Calculated properties

| Formula | Case | Functional | Remark | Result |
|---|---|---|---|---|
| the aqueous cleavage of the Nb-N bond of NbO(OH)2-NHNbO(OH)2 (a cluster model of the oxidised surface of a nitride of Nb) by HF | 3 further explicit waters, etchant at 1 mol/L, a path on which the metal first binds the new group | LC-ωPBE-D3(BJ)/SMD//B3LYP-D4 | this method missed its lab check; the metal has fewer neighbors than in many solids, so may react far more easily than its film; the metal may hold too few waters; ωB97M-V's barriers on metals are below measured ones; forms with a further bridge, which can be much lower, were left out | free energy of activation ΔG_act (25 °C, max. rise from reactants or any prior minimum) 30.8 kJ/mol; log10 of the pseudo-first-order Eyring rate constant per bond in s⁻¹ at 25 °C and 1 mol/L etchant 7.4 |
| wet chemical oxidation of the Si-Si bond of Si(SiH₃)F₂-SiH₃ (Si cluster model) with aqueous H₂O₂ | 1 further explicit water, etchant at 1 mol/L, an alternative to the lowest path found, one-step oxidation | PBE0-D3(BJ)/SMD//B3LYP-D4 | this method missed its lab check | free energy of activation ΔG_act (25 °C, max. rise from reactants or any prior minimum) 96.1 kJ/mol |
| aqueous Si-O scission with HF as the etching species (Si(OH)₃-OSi(OH)₃ cluster for SiO₂) | 2 further explicit waters, etchant at 1 mol/L, an alternative to the lowest path found, associative path | r2SCAN-D4/SMD//B3LYP-D4 | this method missed its lab check | free energy of activation ΔG_act (25 °C, max. rise from reactants or any prior minimum) 55.9 kJ/mol |
| the aqueous oxidation of the Si-Ge bond of SiH2(GeH3)-GeH3 (a cluster model of SiGe) by H2O2 | 6 further explicit waters, etchant at 1 mol/L, multistep oxidation | ωB97M-V/C-PCM//B3LYP-D4 | this method missed its lab check; ωB97M-V's barriers for Ge and SiGe are far above those from measured etch rates | free energy of activation ΔG_act (25 °C, max. rise from reactants or any prior minimum) 130.1 kJ/mol; log10 of the pseudo-first-order Eyring rate constant per bond in s⁻¹ at 25 °C and 1 mol/L etchant -10.0 |